Computed values

Task: estimate the r2SCAN+SOC result for the (010) surface plane of Cd<sub>4</sub>HgSeTe<sub>4</sub> (Cm) (6.8 Å slab) (remark: doubtful: it includes the strain energy of another functional's geometry).
Answer: surface energy per unit area 0.28 J/m²

Task: estimate the SCC-DFTB (tight binding) result for the (10-11) surface plane of hcp silver (P6<sub>3</sub>/mmc) (8.8 Å slab).
Answer: surface energy per unit area 1.15 J/m²
As measured, Ag (phase not stated) has a mean surface energy of 1.12 J/m² (at melting point).

Task: estimate the HSEsol result for the (11-20) surface plane of ScCu<sub>4</sub>P<sub>2</sub> (R-3m) (9.8 Å slab) (remark: doubtful: it includes the strain energy of another functional's geometry).
Answer: surface energy per unit area 1.37 J/m²

Q: What does HSE06 give for the (100) surface of SrIrCoB2 (I-4m2) (5.6 Å film) (remark: doubtful: it includes the strain energy of another functional's geometry)?
A: The surface energy per unit area is 2.11 J/m².

Q: What does PET-OMAD-S (machine-learned potential) give for the (010) surface plane of In<sub>3</sub>Ga<sub>2</sub>As<sub>3</sub>Sb<sub>2</sub> (Imm2) (8.7 Å slab)?
A: The surface energy per unit area is 0.49 J/m².

Task: estimate the r2SCAN result for the (110) surface plane of CdGeN<sub>2</sub> (cadmium germanium nitride) (I-42d) (8.6 Å slab).
Answer: surface energy per unit area 1.66 J/m²

Q: What does PBEsol give for the (0001) surface plane of Ni<sub>3</sub>AuBi<sub>8</sub> (R-3) (11.2 Å slab) (remark: doubtful: the cells may differ in a second way, such as a distortion that only some of them made, so their differences needn't come from the stated change)?
A: The surface energy per unit area is 0.88 J/m².

Q: What does HSE12s give for the (11-20) surface of KCuTe (P63/mmc) (6.6 Å film) (remark: doubtful: it includes the strain energy of another functional's geometry)?
A: The surface energy per unit area is 0.33 J/m².

Q: What does MACE-MPA-0 (machine-learned potential) give for the (11-20) surface plane of AlB<sub>3</sub>P<sub>2</sub>As<sub>2</sub> (P3m1) (5.1 Å slab)?
A: The surface energy per unit area is 0.63 J/m².

Task: estimate the optPBE-vdW result for the (010) surface plane of Ag<sub>2</sub>In<sub>5</sub>Sn (Cm) (4.8 Å slab) (remark: doubtful: it includes the strain energy of another functional's geometry).
Answer: surface energy per unit area 0.46 J/m²

Task: estimate the LDA result for the (001) surface of TaPd2 (I4/mmm) (4.2 Å film) (remark: doubtful: it includes the strain energy of another functional's geometry).
Answer: surface energy per unit area 2.62 J/m²

Task: estimate the PBEsol result for the (100) surface plane of V-phase Sc<sub>2</sub>AlSi<sub>2</sub> (9.8 Å slab).
Answer: surface energy per unit area 1.66 J/m²